First-principles data

crystal	symmetry	system	theory	longest distance from Al to its first shell of neighbours [Å]	change in volume [%]
AgAlAs₂P₂	C2	at 1.5 GPa	DFT (PBEsol)	2.523	-2.558